{"compound": "SrMgCdH6", "space_group": "P312", "method": "GGA-PBEsol", "remark": "doubtful: the cell and its end members may not have kept one structure", "mixing enthalpy with respect to P-31m SrMg2H6 and P-31m SrCd2H6 [meV atom⁻¹]": -3.484}